First-principles data

Ti5Ir (Cmmm) was studied in HSE06 hybrid DFT (remark: doubtful: it includes the strain energy of another functional's geometry), where its formation energy equals -0.39 eV per atom.